When triclinic N3H12KSn4F12 (P1) is calculated with derived from HSE06, and from the study of self-trapping (r2SCAN+rVV10, with the carrier's self-interaction removed), with any spin-orbit correction, the calculated band gap (including any spin-orbit correction) minus the self-trapped hole level depth is 1.33 eV.

When orthorhombic K2TiO4 (Pbcn) is calculated with derived from HSE06, and from the study of self-trapping (r2SCAN, with the carrier's self-interaction removed), with any spin-orbit correction, the calculated band gap (including any spin-orbit correction) minus the self-trapped hole level depth is 2.08 eV.

When orthorhombic CuRb2Cl3 (Pnma) is calculated with derived from HSE06, and from the study of self-trapping (r2SCAN, with the carrier's self-interaction removed), with any spin-orbit correction, the calculated band gap (including any spin-orbit correction) minus the self-trapped hole level depth is 2.38 eV.

We ran derived from HSE06, and from the study of self-trapping (r2SCAN+rVV10, with the carrier's self-interaction removed), with any spin-orbit correction on rhombohedral Rb31GaB2F8Br24Cl6 (R3m) and found that its calculated band gap (including any spin-orbit correction) minus the self-trapped hole level depth is 1.76 eV.

When monoclinic V2O11Se3 (P21/c) is calculated with derived from HSE06, and from the study of self-trapping (r2SCAN, with the carrier's self-interaction removed), with any spin-orbit correction, the calculated band gap (including any spin-orbit correction) minus the self-trapped hole level depth is 1.65 eV.

We ran derived from HSE06, and from the study of self-trapping (r2SCAN, with the carrier's self-interaction removed), with any spin-orbit correction on monoclinic CuRb17C18O18N18 (C2) and found that its calculated band gap (including any spin-orbit correction) minus the self-trapped hole level depth is 1.48 eV.

We ran derived from HSE06, and from the study of self-trapping (r2SCAN, with the carrier's self-interaction removed), with any spin-orbit correction on MgAl2GeN4 (I-42m) and found that its calculated band gap (including any spin-orbit correction) minus the self-trapped hole level depth is 3.77 eV.

We ran derived from HSE06, and from the study of self-trapping (r2SCAN, with the carrier's self-interaction removed), with any spin-orbit correction on orthorhombic CdK2H4 (Pnma) and found that its calculated band gap (including any spin-orbit correction) minus the self-trapped hole level depth is 1.08 eV.